Computed values

1,4-di-tert-butyl-1,4-diazabutadiene adsorbed on α-cristobalite SiO2(101) with 4.9 single silanols per nm² (coverage 0.61 per nm², intact) was studied in HSE06-D3//r2SCAN+rVV10 (remark: the same calculation in r2SCAN+rVV10 missed its lab check), where its energy of adsorption, negative when adsorption is favorable equals -1.15 eV.